DFT results

| Compound | Symmetry | Case | Theory | Result |
|---|---|---|---|---|
| Ni3Os2Al6 | Immm | - | r2SCAN meta-GGA | density 8.16 g/cm³; energy above competing phases 55 meV/atom; cohesive energy 5.29 eV/atom; states at Fermi level 0.28 per eV per atom |
| HfSn3O8 | P2/m | (20-1)-oriented surface | r2SCAN meta-GGA | surface energy 1.24 J/m² |
| PbSc4S3 | I4/mmm | - | r2SCAN+rVV10 | shear modulus 56 GPa; Young's modulus 139 GPa |
| Hg5Zr11N7 | R3m | - | r2SCAN meta-GGA | density 9.43 g/cm³; energy above competing phases 35 meV/atom; cohesive energy 5.55 eV/atom; states at Fermi level 0.39 per eV per atom |